Computed values

## La6MgGa2 [No. 71]
r2SCAN results
Ga 4p orbital occupancy per atom: 2.2
gallium 4p band centre (filled states only, Fermi level at zero): -1.22 eV

## Co2AgAl3 [No. 123]
r2SCAN results
distance between the nearest cobalt and aluminum atoms: 2.43 angstrom
distance between the nearest silver and aluminum atoms: 2.82 angstrom

## Ca5Al2Si2N8 [No. 60]
r2SCAN results
energy offset between the first and second valence bands: 0.00 eV

## Ca3GaSb3 [No. 62]
r2SCAN+rVV10 results
formation energy: -0.99 eV per atom

## Ag3Sc2GeSe6 [C2/m]
r2SCAN results
Ag 4d orbital occupancy per atom: 9.9
silver 4d band centre (filled states only, Fermi level at zero): -3.57 eV
Sc 3d orbital occupancy per atom: 1.6
Ge 4s orbital occupancy per atom: 1.7
germanium 4s band centre (filled states only, Fermi level at zero): -7.40 eV
Ge 4p orbital occupancy per atom: 2.0

## NdPmO2S [No. 156]
r2SCAN results
distance between the nearest promethium and oxygen atoms: 2.36 angstrom
distance between the nearest neodymium and oxygen atoms: 2.37 angstrom
distance between the nearest promethium and sulfur atoms: 2.97 angstrom

## MoNiIr [No. 11]
r2SCAN results
principal EFG component V_zz at the Mo site: 1.80 ×10²¹ V/m²
electric field gradient asymmetry η at the molybdenum nucleus: 0.30
magnitude of e²qQ/h at the Mo site: 0.959 MHz
frequency of the uppermost Mo NQR line: 0.283 MHz
principal EFG component V_zz at the Ni site: -2.11 ×10²¹ V/m²
electric field gradient asymmetry η at the nickel nucleus: 0.14

## Cs2VOF4·H2O [No. 15]
r2SCAN+U results
convex hull distance ΔE_hull: 1 meV atom⁻¹
crystal density: 4.08 g/cm³

## MgSe2 [No. 194]
r2SCAN+rVV10 shifted to the HSE06 gap results
refractive index in the long-wavelength limit: 2.75
ε_∞: 7.55
real part of the complex refractive index at 589 nm: 2.81
static electronic birefringence: 0.730
birefringence at 589 nm: 1.486
lowest photon energy with direct absorption coefficient α_dir ≥ 1 μm⁻¹: 0.86 eV

## Na2Ca2Ta3O10 [No. 139]
r2SCAN results
volume-normalized absorption cross section of a small nanosphere in water (400–700 nm): 1.9 μm²/μm³
volume-normalized absorption cross section of a small nanosphere in water (700–1350 nm): 23 μm²/μm³

## BiNiF5 [C2/c]
r2SCAN+U results
valence-band hole effective mass at an angle of 7° to the reciprocal axis a*: 1.9 m₀
effective mass of holes at 7° to the c-axis: 3.2 m₀
hole effective mass along b: 3.7 m₀

## Sr2InRhO6 [No. 225]
r2SCAN results
principal EFG component V_zz at the Sr site: 0.00 ×10²¹ V/m²
principal EFG component V_zz at the In site: 0.00 ×10²¹ V/m²
principal EFG component V_zz at the Rh site: 0.00 ×10²¹ V/m²
principal EFG component V_zz at the O site: 10.2 ×10²¹ V/m²
electric field gradient asymmetry η at the oxygen nucleus: 0.00
magnitude of e²qQ/h at the O site: 6.33 MHz

## Ra2Sc2O5 [No. 55]
r2SCAN results
calculated VBM–CBM gap: 2.99 eV

## K4PaO5 [No. 2]
HSE06 results
maximum absolute site-projected moment within O spheres: 0.30 μ_B

## LuCrB4 [Pbam]
r2SCAN results
ρλ along the worst axis: 310 ×10⁻¹⁶ Ω m²

## C4H7NO4 [No. 15]
r2SCAN+rVV10 results
formation energy: -0.69 eV per atom

## LuCu2O4 [No. 88]
HSE06 results
maximum absolute site-projected moment within Cu spheres: 0.70 μ_B

## ZrTe3 [No. 11]
r2SCAN+rVV10 results
Zr 4d orbital occupancy per atom: 3.0
zirconium 4d band centre (filled states only, Fermi level at zero): -2.38 eV
Te 5s orbital occupancy per atom: 1.8
tellurium 5s band centre (filled states only, Fermi level at zero): -11.11 eV
Te 5p orbital occupancy per atom: 4.2
tellurium 5p band centre (filled states only, Fermi level at zero): -2.71 eV

## Cs2UMo3O12 [No. 13]
r2SCAN+U results
hole effective mass along b: 0.89 m₀
valence-band hole effective mass at an angle of 18° to the reciprocal axis a*: 1.0 m₀

## CsTiP2O7 [No. 14]
r2SCAN+U results
formation energy: -2.77 eV per atom

## Mg2InSb2 [P-3m1], 121Sb Mössbauer spectrum
r2SCAN+rVV10 results
Sb isomer shift relative to InSb: 0.54 mm/s
Sb Mössbauer quadrupole coupling constant e²qQ: -1.73 mm/s
principal EFG component V_zz at the Sb site: 3.95 ×10²¹ V/m²
electric field gradient asymmetry η at the antimony nucleus: 0.00

## Cm2GeCl2 [No. 164]
r2SCAN+rVV10 results
basal-plane hole effective mass: 0.90 m₀
hole effective mass along the c axis: 26 m₀

## C14H10O2N2Br2 [P-1]
r2SCAN+rVV10 results
distance between the nearest hydrogen and oxygen atoms: 1.00 angstrom
distance between the nearest carbon and hydrogen atoms: 1.08 angstrom
distance between the nearest carbon and nitrogen atoms: 1.30 angstrom
distance between the nearest carbon and oxygen atoms: 1.34 angstrom
smallest carbon–carbon separation d_min: 1.38 angstrom
distance between the nearest carbon and bromine atoms: 1.91 angstrom

## Ba2MnPd3As4 [No. 115]
r2SCAN results
maximum sphere-projected spin moment: 4.08 μ_B